Simulation summary

When amorphous HfO2 with F (rearranged, 5.0 HF adsorbed per nm²) (simulation cell with a 1.20 nm² cross-section parallel to the surface) is calculated with r2SCAN+rVV10 (remark: a rebuilt layer, which a real surface needn't reach; one patch of a glass that a learned potential made), the number of broken back bonds in the cell is 9.

We ran r2SCAN+rVV10 on mono-H-terminated Si(100)-(2×1) (one H bonded to each dimer atom) following adsorption of 2.5 HCl per nm² (simulation cell with a 1.18 nm² cross-section parallel to the surface) (remark: a rebuilt layer, which a real surface needn't reach) and found that its number of broken back bonds in the cell is 4.